At the DFT-LDA level, a (100) slab of Ti-In-Sn compound Ti5In2Sn (I4/mmm, tetragonal) (slab thickness = 8.3 Å) shows a work function Φ of 4.31 eV.